First-principles data

1. AgGaS2 in P3m1, +3% uniaxial strain along [11-20], other dimensions held: HISS theoretical direct band gap 2.130 eV, harmonic average of the effective mass of holes over crystal directions 0.562 mₑ; vs lab value: unstrained AgGaS2 (chalcopyrite, I-42d): band gap = 2.64 eV (298 K, direct)
2. BaSr$_2$CaS$_4$ in Cmmm, no. 65, -3% biaxial strain in the (001) plane, other dimensions held: HSE06 theoretical direct band gap 3.084 eV, harmonic average of the effective mass of holes over crystal directions 0.521 mₑ, E(ε) − E(0) 21.07 meV/atom, average in-plane stress (σ$_{xx}$ + σ$_{yy}$)/2 (tensile > 0) -4.291 GPa
3. SnSeTe, freestanding sheet, +3% biaxial strain in its plane: r²SCAN+rVV10 theoretical direct band gap 0.681 eV
4. SnGeP$_4$Te$_8$ in C2/m, no. 12: r²SCAN+rVV10 (remark: doubtful: the gap is so narrow that the bands may be crossed or inverted) theoretical direct band gap 0.157 eV
5. K2Cd2STeSe in No. 8, biaxially strained by +1.5% in the (001) plane: PBE0 theoretical direct band gap 2.841 eV
6. GaAl$_4$SbAs$_4$ in Imm2, no. 44: HLE17 theoretical direct band gap 1.381 eV
7. Ga2AlPAs2 in Imm2: HSEsol theoretical direct band gap 2.138 eV, harmonic average of the effective mass of holes over crystal directions 0.203 mₑ
8. Pb3Nb2O8 in R-3m: LDA theoretical direct band gap 3.149 eV